DFT results

Tl3NdSm2S6 [C2/m, no. 12] by r2SCAN+rVV10 shifted to the HSE06 gap → nb(589 nm) 2.76, RI at 589 nm (along a) 2.76, index of refraction at 589 nm for light polarized perpendicular to the ab-plane 2.81
YNb2O5N [P1] by r2SCAN shifted to the HSE06 gap → real part of the refractive index at 589 nm with the electric field 33° off the b axis 2.30, refractive index for 589 nm light polarised at an angle of 29° to the a-axis 2.38, refractive index at 17° from [001] at a wavelength of 589 nm 2.47
FrSnSb [P63mc, no. 186] by r2SCAN+rVV10 shifted to the HSE06 gap → refractive index at 589 nm (E ⊥ c) 4.01, refractive index along the c axis at 589 nm 3.11
Rb4TeSe [P4/mmm, no. 123] by r2SCAN+rVV10 shifted to the HSE06 gap → refractive index at 589 nm (E ⊥ c) 1.95, refractive index along the c axis at 589 nm 1.96
Sr2USe4 [Pbam, no. 55] by r2SCAN+rVV10 shifted to the HSE06 gap → RI at 589 nm (along a) 2.34, nb(589 nm) 2.37, refractive index along the c axis at 589 nm 2.46
NaIn2PuI6 [R3, no. 146] by r2SCAN+rVV10 shifted to the HSE06 gap → refractive index at 589 nm (E ⊥ c) 2.22, refractive index along the c axis at 589 nm 2.15
Ca2PoI2 [P-3m1, no. 164] by r2SCAN shifted to the HSE06 gap + SOC → refractive index at 589 nm (E ⊥ c) 2.38, refractive index along the c axis at 589 nm 2.30
CsRbFeCl4 [P-1, no. 2] by r2SCAN+U+rVV10 shifted to the HSE06 gap → real part of the refractive index at 589 nm with the electric field 32° off the b axis 1.68, refractive index at 36° from [001] at a wavelength of 589 nm 1.68, refractive index for 589 nm light polarised at an angle of 30° to the a-axis 1.69